Relaxed structures from a DFT study of Ge at the Σ11 (113)[1-10] symmetric tilt grain boundary in fcc Rh

They can include metastable forms and reference structures, such as a clean host or a free molecule. Learned potentials proposed many of the starting structures, and made any amorphous part.

A slab (GeRh168), relaxed in r2SCAN with the first 21 atoms held:
169
Lattice="9.4061 4.4566 0 0 8.9132 0 0 0 39.15" pbc="T T F"
Rh 1.341 5.662 18.885
Rh 4.028 5.662 18.885
Rh 6.716 5.662 18.885
Rh 9.403 5.662 18.885
Rh 2.685 10.119 18.885
Rh 5.372 10.119 18.885
Rh 8.059 10.119 18.885
Rh 1.341 3.236 20.149
Rh 4.028 3.236 20.149
Rh 6.716 3.236 20.149
Rh 2.685 7.693 20.149
Rh 5.372 7.693 20.149
Rh 8.059 7.693 20.149
Rh 9.403 12.149 20.149
Rh 1.341 5.663 21.413
Rh 4.028 5.664 21.413
Rh 6.716 5.664 21.413
Rh 9.403 5.664 21.413
Rh 2.685 10.12 21.413
Rh 5.372 10.12 21.413
Rh 8.059 10.12 21.413
Ge 2.684 3.753 5.498
Rh 2.685 1.296 6.393
Rh 1.33 5.694 6.433
Rh 4.038 5.694 6.433
Rh 6.713 5.705 6.476
Rh 9.371 5.697 6.461
Rh 5.403 10.153 6.461
Rh 8.061 10.161 6.476
Rh 6.734 3.261 7.447
Rh 2.685 7.722 7.426
Rh 5.373 7.728 7.446
Rh 8.042 7.718 7.448
Rh 9.404 12.184 7.446
Rh 1.291 3.25 7.475
Rh 4.079 3.25 7.474
Rh 1.348 0.811 8.621
Rh 0.005 5.255 8.645
Rh 2.684 5.259 8.64
Rh 5.364 5.255 8.645
Rh 8.058 5.259 8.646
Rh 4.021 9.723 8.622
Rh 6.717 9.716 8.647
Rh 2.685 2.84 9.788
Rh 5.389 2.839 9.805
Rh 1.341 7.302 9.765
Rh 4.027 7.302 9.765
Rh 6.71 7.297 9.78
Rh 9.385 7.295 9.806
Rh 8.063 11.753 9.78
Rh 1.343 4.87 10.911
Rh 4.025 4.87 10.911
Rh 6.715 4.87 10.92
Rh 9.402 4.869 10.911
Rh 2.685 9.33 10.9
Rh 5.372 9.326 10.911
Rh 8.06 9.326 10.921
Rh 2.684 6.899 12.046
Rh 1.337 2.439 12.057
Rh 4.03 2.439 12.057
Rh -0.001 6.895 12.051
Rh 5.368 6.895 12.052
Rh 8.052 6.893 12.065
Rh 6.721 11.35 12.066
Rh 2.683 4.464 13.218
Rh 5.368 4.463 13.22
Rh 8.061 4.462 13.216
Rh 1.343 8.92 13.213
Rh 4.024 8.92 13.213
Rh 6.711 8.919 13.216
Rh 9.404 8.92 13.221
Rh 2.683 2.03 14.353
Rh 1.341 6.487 14.351
Rh 4.026 6.487 14.351
Rh 6.713 6.486 14.352
Rh 9.403 6.486 14.355
Rh 5.37 10.943 14.355
Rh 8.059 10.943 14.352
Rh 1.34 4.052 15.506
Rh 4.027 4.052 15.505
Rh 6.716 4.052 15.505
Rh 2.684 8.509 15.502
Rh 5.371 8.508 15.503
Rh 8.058 8.509 15.506
Rh 9.402 12.964 15.504
Rh 1.339 1.625 16.643
Rh 2.683 6.083 16.642
Rh 5.371 6.082 16.642
Rh 8.058 6.083 16.642
Rh 4.029 10.539 16.643
Rh 6.716 10.539 16.642
Rh 9.402 10.539 16.642
Rh 2.684 3.645 17.823
Rh 5.371 3.645 17.823
Rh 1.341 8.102 17.821
Rh 4.027 8.102 17.821
Rh 6.714 8.102 17.821
Rh 9.402 8.102 17.823
Rh 8.059 12.558 17.821
Rh 2.683 3.645 22.473
Rh 5.37 3.646 22.473
Rh 1.34 8.102 22.473
Rh 4.027 8.102 22.473
Rh 6.714 8.102 22.473
Rh 9.402 8.102 22.473
Rh 8.058 12.559 22.472
Rh 1.34 1.627 23.655
Rh 2.683 6.083 23.655
Rh 5.371 6.083 23.655
Rh 8.058 6.083 23.655
Rh 4.027 10.54 23.655
Rh 6.715 10.54 23.655
Rh 9.402 10.54 23.655
Rh 1.339 4.053 24.797
Rh 4.027 4.053 24.797
Rh 6.714 4.053 24.797
Rh 2.683 8.51 24.797
Rh 5.371 8.51 24.797
Rh 8.058 8.51 24.797
Rh 9.402 12.966 24.797
Rh 2.683 2.029 25.935
Rh 1.339 6.486 25.935
Rh 4.026 6.486 25.935
Rh 6.714 6.486 25.935
Rh 9.401 6.486 25.935
Rh 5.37 10.942 25.935
Rh 8.057 10.942 25.935
Rh 2.683 4.462 27.096
Rh 5.37 4.462 27.096
Rh 8.058 4.462 27.096
Rh 1.339 8.918 27.096
Rh 4.026 8.918 27.096
Rh 6.714 8.918 27.096
Rh 9.401 8.918 27.096
Rh 1.34 2.437 28.24
Rh 4.027 2.437 28.24
Rh 2.683 6.894 28.24
Rh 5.371 6.894 28.24
Rh 8.059 6.894 28.24
Rh 6.715 11.35 28.24
Rh 9.402 11.35 28.24
Rh 1.34 4.865 29.37
Rh 4.027 4.865 29.37
Rh 6.715 4.865 29.37
Rh 9.402 4.865 29.37
Rh 2.683 9.322 29.37
Rh 5.371 9.322 29.37
Rh 8.058 9.322 29.37
Rh 2.683 2.821 30.504
Rh 5.371 2.821 30.504
Rh 1.339 7.277 30.504
Rh 4.027 7.277 30.504
Rh 6.714 7.277 30.504
Rh 9.402 7.277 30.504
Rh 8.058 11.734 30.504
Rh 1.341 0.828 31.709
Rh 2.684 5.285 31.709
Rh 5.372 5.285 31.709
Rh 8.059 5.285 31.709
Rh 4.028 9.741 31.709
Rh 6.715 9.741 31.709
Rh 9.403 9.741 31.709
Rh 1.339 3.274 32.672
Rh 4.026 3.274 32.672
Rh 6.714 3.274 32.672
Rh 2.683 7.731 32.672
Rh 5.37 7.731 32.672
Rh 8.057 7.731 32.672
Rh 9.401 12.188 32.672

A slab (GeRh168), relaxed in r2SCAN with the first 21 atoms held:
169
Lattice="9.4061 4.4566 0 0 8.9132 0 0 0 39.15" pbc="T T F"
Rh 1.341 5.662 18.885
Rh 4.028 5.662 18.885
Rh 6.716 5.662 18.885
Rh 9.403 5.662 18.885
Rh 2.685 10.119 18.885
Rh 5.372 10.119 18.885
Rh 8.059 10.119 18.885
Rh 1.341 3.236 20.149
Rh 4.028 3.236 20.149
Rh 6.716 3.236 20.149
Rh 2.685 7.693 20.149
Rh 5.372 7.693 20.149
Rh 8.059 7.693 20.149
Rh 9.403 12.149 20.149
Rh 1.341 5.663 21.413
Rh 4.028 5.664 21.413
Rh 6.716 5.664 21.413
Rh 9.403 5.664 21.413
Rh 2.685 10.12 21.413
Rh 5.372 10.12 21.413
Rh 8.059 10.12 21.413
Ge 1.348 3.179 5.275
Rh 2.695 1.293 6.404
Rh 1.339 5.564 6.395
Rh 9.391 5.751 6.403
Rh 4.03 5.688 6.465
Rh 6.715 5.711 6.47
Rh 8.056 10.145 6.466
Rh 5.372 10.168 6.469
Rh 6.736 3.256 7.434
Rh 0.011 7.7 7.437
Rh 2.671 7.698 7.438
Rh 5.353 7.712 7.434
Rh 4.063 3.266 7.457
Rh 8.025 7.724 7.458
Rh 1.34 3.262 7.619
Rh 1.341 0.782 8.619
Rh 5.374 5.253 8.642
Rh 8.075 5.256 8.622
Rh 4.012 9.713 8.623
Rh 6.712 9.71 8.643
Rh 2.684 5.26 8.652
Rh 9.402 9.717 8.652
Rh 2.707 2.824 9.811
Rh 5.376 2.833 9.777
Rh 1.34 7.294 9.768
Rh 4.026 7.298 9.77
Rh 6.71 7.29 9.777
Rh 9.38 7.281 9.811
Rh 8.059 11.755 9.771
Rh 1.34 4.861 10.917
Rh 4.031 4.867 10.919
Rh 6.713 4.866 10.916
Rh 9.4 4.865 10.909
Rh 2.687 9.321 10.909
Rh 5.374 9.322 10.917
Rh 8.056 9.324 10.919
Rh 2.682 6.891 12.05
Rh 9.403 11.348 12.05
Rh 1.34 2.431 12.062
Rh 4.038 2.431 12.068
Rh 5.369 6.892 12.052
Rh 8.047 6.888 12.068
Rh 6.717 11.349 12.051
Rh 2.683 4.458 13.221
Rh 5.371 4.459 13.217
Rh 8.061 4.458 13.214
Rh 1.34 8.914 13.216
Rh 4.024 8.915 13.214
Rh 6.713 8.916 13.216
Rh 9.402 8.915 13.221
Rh 2.683 2.026 14.354
Rh 1.339 6.483 14.351
Rh 4.025 6.484 14.353
Rh 6.711 6.483 14.358
Rh 9.401 6.482 14.354
Rh 5.373 10.939 14.358
Rh 8.06 10.94 14.353
Rh 1.34 4.048 15.506
Rh 4.029 4.049 15.504
Rh 6.716 4.049 15.505
Rh 2.683 8.505 15.503
Rh 5.37 8.505 15.505
Rh 8.056 8.506 15.504
Rh 9.402 12.962 15.503
Rh 1.34 1.624 16.643
Rh 2.683 6.08 16.643
Rh 5.371 6.08 16.643
Rh 8.057 6.08 16.644
Rh 4.029 10.537 16.643
Rh 6.715 10.537 16.643
Rh 9.402 10.536 16.643
Rh 2.683 3.644 17.823
Rh 5.371 3.644 17.823
Rh 1.34 8.101 17.822
Rh 4.027 8.1 17.822
Rh 6.715 8.101 17.822
Rh 9.402 8.1 17.823
Rh 8.059 12.557 17.822
Rh 2.683 3.645 22.472
Rh 5.371 3.646 22.472
Rh 1.34 8.102 22.472
Rh 4.027 8.102 22.473
Rh 6.714 8.102 22.473
Rh 9.402 8.102 22.472
Rh 8.058 12.559 22.472
Rh 1.34 1.626 23.654
Rh 2.683 6.082 23.654
Rh 5.371 6.083 23.654
Rh 8.058 6.083 23.655
Rh 4.027 10.539 23.654
Rh 6.715 10.539 23.654
Rh 9.402 10.539 23.654
Rh 1.34 4.052 24.796
Rh 4.027 4.052 24.796
Rh 6.715 4.052 24.796
Rh 2.683 8.509 24.796
Rh 5.371 8.509 24.796
Rh 8.058 8.509 24.796
Rh 9.402 12.966 24.796
Rh 2.683 2.028 25.934
Rh 1.339 6.485 25.934
Rh 4.027 6.485 25.934
Rh 6.714 6.485 25.934
Rh 9.402 6.485 25.934
Rh 5.37 10.941 25.934
Rh 8.058 10.941 25.934
Rh 2.683 4.46 27.095
Rh 5.371 4.461 27.095
Rh 8.058 4.461 27.095
Rh 1.339 8.917 27.095
Rh 4.027 8.917 27.095
Rh 6.714 8.917 27.095
Rh 9.402 8.917 27.095
Rh 1.34 2.436 28.239
Rh 4.028 2.436 28.239
Rh 2.684 6.892 28.239
Rh 5.371 6.892 28.239
Rh 8.059 6.892 28.239
Rh 6.715 11.349 28.239
Rh 9.403 11.349 28.239
Rh 1.34 4.864 29.369
Rh 4.027 4.864 29.369
Rh 6.715 4.864 29.369
Rh 9.402 4.864 29.369
Rh 2.684 9.321 29.369
Rh 5.371 9.32 29.369
Rh 8.059 9.32 29.369
Rh 2.684 2.819 30.502
Rh 5.371 2.819 30.502
Rh 1.34 7.276 30.502
Rh 4.027 7.276 30.502
Rh 6.715 7.276 30.502
Rh 9.402 7.276 30.502
Rh 8.059 11.732 30.502
Rh 1.341 0.826 31.706
Rh 2.685 5.283 31.706
Rh 5.372 5.283 31.706
Rh 8.059 5.283 31.706
Rh 4.029 9.739 31.706
Rh 6.716 9.739 31.706
Rh 9.403 9.739 31.706
Rh 1.339 3.273 32.67
Rh 4.027 3.273 32.67
Rh 6.714 3.273 32.67
Rh 2.683 7.729 32.67
Rh 5.37 7.729 32.67
Rh 8.058 7.729 32.67
Rh 9.402 12.186 32.67
